We ran DFT (r2SCAN) on an In atom (bonded to 5 O; 2.90 Å from the defect) at an O vacancy (charge +2; the missing O was bonded to 1 In and 2 Ga; nearest metals Ga at 2.6 Å, In at 2.7 Å, In at 2.9 Å, Ga at 2.9 Å and Ga at 3.5 Å) in a-InGaO (In:Ga = 2:1) (remark: such values missed their lab check, which had only other elements; a learned potential made the glass; includes a lasting rearrangement of the glass; the sign means little, as η is near 1) and found that its ¹¹⁵In nuclear quadrupole coupling constant (C_Q) is 225 MHz and its asymmetry parameter η of the electric field gradient tensor is 0.91.

We ran LAK on r²SCAN geometries on an In atom (bonded to 7 O; 3.30 Å from the defect) at interstitial H (charge -1; as H on metal; nearest metals In at 1.7 Å, In at 2.0 Å, In at 3.0 Å, In at 3.3 Å and In at 3.4 Å) in amorphous In-Ga oxide (In:Ga = 3:1) (remark: such values missed their lab check, which had only other elements; a learned potential made the glass; usually not the lowest form at this charge) and found that its ¹¹⁵In nuclear quadrupole coupling constant (C_Q) is -172 MHz.

When an In atom (bonded to 6 O; to 5 O without the defect; 3.65 Å from the defect) at an O vacancy (charge +2; the missing O was bonded to 4 In; nearest metals In at 1.8 Å, In at 2.4 Å, In at 2.9 Å, In at 3.0 Å and Zn at 3.2 Å) in amorphous In-Zn oxide (In:Zn = 5:1) is calculated with DFT (r2SCAN) (remark: such values missed their lab check, which had only other elements; a learned potential made the glass), the ¹¹⁵In nuclear quadrupole coupling constant (C_Q) is -252 MHz and the asymmetry parameter η of the electric field gradient tensor is 0.62.

We ran LAK on r²SCAN geometries on an In atom (bonded to 6 O; to 5 O without the defect; 3.83 Å from the defect) at an O vacancy (charge +2; the missing O was bonded to 3 In; nearest metals In at 2.7 Å, In at 2.7 Å, Ga at 2.8 Å, In at 2.9 Å and In at 3.2 Å) in a-InGaO (In:Ga = 1:1) (remark: such values missed their lab check, which had only other elements; a learned potential made the glass) and found that its ¹¹⁵In nuclear quadrupole coupling constant (C_Q) is 199 MHz.

We ran DFT (r2SCAN) on an In atom (neighbours O at 2.03, 2.10, 2.10, 2.29 and 2.36 Å; nearest metal Zn at 3.08 Å; 2.25 Å from the defect) at an O vacancy (charge +2; the missing O was bonded to 1 In and 1 Ga; nearest metals In at 2.3 Å, Zn at 2.9 Å, Ga at 3.1 Å, In at 3.2 Å and In at 3.3 Å) in a-InGaZnO4 (cooling rate 3 K/ps) (remark: such values missed their lab check, which had only other elements; a learned potential made the glass; includes a lasting rearrangement of the glass) and found that its ¹¹⁵In nuclear quadrupole coupling constant (C_Q) is -345 MHz and its asymmetry parameter η of the electric field gradient tensor is 0.55.

When an In atom (bonded to 5 O at 2.11 to 2.26 Å) in In-Ga-Zn oxide (amorphous, 3:1:1 metal atomic ratio) (no defects, quench #6) is calculated with LAK on r²SCAN geometries (remark: such values missed their lab check, which had only other elements; a learned potential made the glass), the ¹¹⁵In nuclear quadrupole coupling constant (C_Q) is 321 MHz.

We ran LAK on r²SCAN geometries on an In atom (bonded to 6 O at 2.15 to 2.25 Å) in a-InZnO (In:Zn = 2:1) (no defects, quench #7) (remark: such values missed their lab check, which had only other elements; a learned potential made the glass) and found that its ¹¹⁵In nuclear quadrupole coupling constant (C_Q) is -95 MHz.

We ran LAK on r²SCAN geometries on an In atom (bonded to 6 O; 2.68 Å from the defect) at interstitial H (charge +1; as a hydroxyl; nearest metals In at 2.4 Å, In at 2.6 Å, In at 2.7 Å, In at 2.9 Å and In at 3.0 Å) in amorphous In2O3 (remark: such values missed their lab check, which had only other elements; a learned potential made the glass) and found that its ¹¹⁵In nuclear quadrupole coupling constant (C_Q) is 185 MHz.

When an In atom (bonded to 5 O; 3.24 Å from the defect) at an O vacancy holding two H (charge 0; as two H on metals; the missing O was bonded to 3 In; nearest metals In at 2.1 Å, In at 2.2 Å, In at 2.2 Å, In at 3.0 Å and In at 3.4 Å) in In-Ga-Zn oxide (amorphous, 4:1:1 metal atomic ratio) is calculated with LAK on r²SCAN geometries (remark: such values missed their lab check, which had only other elements; a learned potential made the glass), the ¹¹⁵In nuclear quadrupole coupling constant (C_Q) is 235 MHz.

When an In atom (with a share of the trapped electrons; neighbours O at 2.09, 2.38, 2.38, 2.39 and 2.48 Å; nearest metal Zn at 2.75 Å; 2.98 Å from the defect) at interstitial H (charge -1; as a hydroxyl; nearest metals Zn at 2.4 Å, Zn at 2.5 Å, Zn at 2.8 Å, Zn at 2.8 Å and Zn at 2.8 Å) in amorphous In-Zn oxide (In:Zn = 1:1) is calculated with LAK on r²SCAN geometries (remark: such values missed their lab check, which had only other elements; a learned potential made the glass; it may ionize in a larger cell; metals trap two of the electrons, and in HSE06 such forms are almost never as stable as charge +1), the ¹¹⁵In nuclear quadrupole coupling constant (C_Q) is -365 MHz and the asymmetry parameter η of the electric field gradient tensor is 0.04.

When an In atom (bonded to 6 O; to 5 O without the defect; 2.68 Å from the defect) at interstitial H (charge -1; as a hydroxyl; nearest metals In at 2.7 Å, In at 2.8 Å, In at 2.8 Å, In at 3.0 Å and In at 3.0 Å) in In-Ga-Zn oxide (amorphous, 10:1:1 metal atomic ratio) is calculated with HSE06 on r²SCAN geometries (remark: such values missed their lab check, which had only other elements; a learned potential made the glass; metals trap two of the electrons, and in HSE06 such forms are almost never as stable as charge +1; includes a lasting rearrangement of the glass), the ¹¹⁵In nuclear quadrupole coupling constant (C_Q) is 241 MHz.

When an In atom (with a share of the trapped electrons; neighbours O at 2.08, 2.16 and 2.24 Å; nearest metal Zn at 2.68 Å; 1.25 Å from the defect) at an O vacancy (charge 0; the missing O was bonded to 2 In and 2 Zn; nearest metals In at 1.2 Å, Zn at 2.0 Å, In at 2.5 Å, Zn at 2.7 Å and Zn at 3.6 Å) in a-InZnO (In:Zn = 1:5) is calculated with LAK on r²SCAN geometries (remark: such values missed their lab check, which had only other elements; a learned potential made the glass), the ¹¹⁵In nuclear quadrupole coupling constant (C_Q) is 271 MHz and the asymmetry parameter η of the electric field gradient tensor is 0.77.